- WTi2S6 (P-31m): hybrid DFT (HSE06) (remark: doubtful: it includes the strain energy of another functional's geometry) formation enthalpy -0.95 eV/atom
- monoclinic Y₄Fe₄InGa (C2/m, no. 12): DFT (r2SCAN) formation enthalpy -0.01 eV/atom
- orthorhombic TaMo₃CN (Imm2, no. 44): DFT-PBEsol formation enthalpy -0.41 eV/atom
- hexagonal CaLaPd₄Ga₂ (P-6m2, no. 187): WC (remark: doubtful: it includes the strain energy of another functional's geometry) formation enthalpy -0.78 eV/atom
- orthorhombic YAlGeO₅ (Pbam, no. 55): DFT-PBEsol formation enthalpy -2.85 eV/atom
- triclinic ZrTiSn₂S₄Se₄ (P-1, no. 2): optB88-vdW (remark: doubtful: it includes the strain energy of another functional's geometry) formation enthalpy -0.93 eV/atom
- orthorhombic VW₄Sn (Amm2, no. 38): DFT-PBEsol formation enthalpy 0.25 eV/atom
- tetragonal MoRu₂Ni₂ (I4mm, no. 107): hybrid DFT (HSE06) (remark: doubtful: it includes the strain energy of another functional's geometry) formation enthalpy 0.28 eV/atom